Calculated properties

| compound | space group | theory | formation energy per atom [eV/atom] |
|---|---|---|---|
| Y2NBr2 | #166 | rev-vdW-DF2 | -1.86 |
| Eu2SeF2 | #139 | r²SCAN | -3.34 |